compound & space group & case & theory & remark & ΔE_sub [eV] \\
\hline
C1 Hf1 Mo1 & P3m1, #156 & B-for-C substitution (B_C), on 1 of 9 sublattice sites & RPBE & doubtful: it includes the strain energy of another functional's geometry & 0.63 \\
ZnSiP2 & R3m & O substituting for P (next to 1 Si and 3 Zn), 1 in 14 & PBE & doubtful: it includes the strain energy of another functional's geometry & -2.64 \\
CdO (cadmium oxide) & Fm3̄m, #225 & Li-for-Cd substitution (Li_Cd), on 1 of 16 sublattice sites & MACE-MPA-0 (machine-learned potential) & - & -0.72 \\
C2 Ta1 Zr1 & P3̄m1, #164 & Hf-for-Zr substitution (Hf_Zr) (site 2 of 2), on 1 of 9 sublattice sites & PBEsol & - & -0.13 \\
Cs2TiCl6 & Fm-3m & O substituting for Cl, 1 in 24 & PBEsol & - & 1.16 \\
Co1 Hf1 Ni1 Si2 & C2/m, #12 & Ge-for-Si substitution (Ge_Si) (next to 3 Co, 1 Ni and 1 Si), on 1 of 12 sublattice sites & r2SCAN & - & 0.87 \\
C5 Hf6 & C2/m, #12 & B-for-C substitution (B_C) (site 3 of 3), on 1 of 15 sublattice sites & PET-OMAD-S (machine-learned potential) & - & 1.31 \\
S1 Se1 Sn1 & P3m1, #156 & Cl-for-Se substitution (Cl_Se) (site 1 of 2), on 1 of 8 sublattice sites & PBE+D3(BJ) & doubtful & -0.82 \\
hexagonal rhenium diboride & - & P-for-B substitution (P_B), on 1 of 16 sublattice sites & r2SCAN & doubtful & 1.45 \\
Li2 O6 Sn1 W1 & R3, #146 & Hg-for-Li substitution (Hg_Li) (site 1 of 2), on 1 of 8 sublattice sites & PBEsol & - & 5.29 \\
InAlSb2 & P-4m2 & Se substituting for Sb, 1 in 16 & PBE & doubtful & -0.44 \\
ordered Sn₀.₅Si₀.₅O₂ & P4̄2₁m, #113 & In-for-Sn substitution (In_Sn), on 1 of 4 sublattice sites & PBE & doubtful: it includes the strain energy of another functional's geometry & 1.17 \\